Simulation summary

compound & space group & functional & V/N [A^3/atom] \\
\hline
ZrNiCuSi2 & I-4m2 & SOGGA & 13.6 \\